galena (lead monosulfide), start: r²SCAN | G0W0@r2SCAN | least direct gap by G0W0 from r2SCAN: 0.95 eV | excess of the least direct gap over the band gap by G0W0 from r2SCAN: 0.00 eV [experimental value: smallest direct gap = 0.41 eV (rocksalt, 300 K)]